DFT results

1. Bi2 Ir1 O6 (space group Pc, #7): r2SCAN meta-GGA calculated energy gap 0.00 eV
2. Ag1 Al1 S4 Zn2 (space group I-42m, #121): r2SCAN meta-GGA u_rms,∥c(Ag, 298 K) 0.147 Å, root mean square atomic displacement (Ag, ⊥ c, 298 K) 0.142 Å, u_rms,∥c(Zn, 298 K) 0.112 Å, root mean square atomic displacement (Zn, ⊥ c, 298 K) 0.108 Å, u_rms,∥c(Al, 298 K) 0.089 Å, root mean square atomic displacement (Al, ⊥ c, 298 K) 0.094 Å
3. Na2CoSi4O10 (space group P-1): r2SCAN+U and HSE06 ion-clamped dielectric constant 2.44, lattice contribution to the static dielectric constant 3.51, optical refractive index 1.56, optical anisotropy Δn 0.033, normal-incidence reflectivity from ε∞ 0.048, high-frequency polarizability α∞ 16.8 Å³ per formula unit
4. Al1 Cs6 Sb3 (space group P2_1/m, #11), temperature: 300 K: r2SCAN+rVV10 lattice contribution to the thermal conductivity along a within one grain of size 100 nm 0.31 W/(m·K), single-grain lattice thermal conductivity κl (b axis, 100 nm grain) 0.39 W/(m·K), c-axis lattice thermal conductivity of a single 100 nm grain 0.30 W/(m·K)